Calculated properties

When P63mc GaN(11-20) on Fd-3m Si(100) is calculated with r2SCAN+rVV10 with HSE06 band edges, the VBO (GaN − Si) is -2.21 eV and the CBO (GaN − Si) is -0.126 eV. In the lab, the interface of GaN with Si shows a valence band offset of 1.8 eV (in size) and a conduction band offset of 0.5 eV (in size).
When I-4 ZnIn2Se4(100) on F-43m GaAs(110) is calculated with r2SCAN+rVV10 with HSE06 band edges, the VBO (ZnIn2Se4 − GaAs) is -0.657 eV and the CBO (ZnIn2Se4 − GaAs) is -0.146 eV.
We ran r2SCAN+rVV10 with HSE06 band edges on an InN(11-20) (P63mc)/Ba2CaWO6(001) (I4/m) junction and found that its VBO (InN − Ba2CaWO6) is 1.47 eV and its CBO (InN − Ba2CaWO6) is -2.09 eV.
When a HfO2(100) (P42/nmc)/MgH2(110) (P42/mnm) junction is calculated with r2SCAN+rVV10 with HSE06 band edges, the VBO (HfO2 − MgH2) is -0.873 eV and the CBO (HfO2 − MgH2) is 0.552 eV.
When a Bi2Al4O9(001) (Pbam)/Pb2ZrTiO6(110) (I4mm) [perovskite (100)] junction is calculated with r2SCAN+rVV10 with HSE06 band edges, the VBO (Bi2Al4O9 − Pb2ZrTiO6) is -0.0327 eV.
When F-43m GaP(110) on Pmc21 AlGaN2(100) [wurtzite (11-20)], fit 2 is calculated with r2SCAN+rVV10 with HSE06 band edges, the VBO (GaP − AlGaN2) is 1.86 eV and the CBO (GaP − AlGaN2) is -0.312 eV.
When P42/mnm MgH2(100) on P63/mmc MoTe2(0001) is calculated with r2SCAN+rVV10 with HSE06 band edges, the VBO (MgH2 − MoTe2) is -1.83 eV and the CBO (MgH2 − MoTe2) is 1.84 eV.
When a Pr2O2Se(01-11) (P-3m1)/CaBr2(110) (Pnnm) junction is calculated with r2SCAN+rVV10 with HSE06 band edges (remark: 4f levels left out), the VBO (Pr2O2Se − CaBr2) is 1.77 eV and the CBO (Pr2O2Se − CaBr2) is -1.12 eV.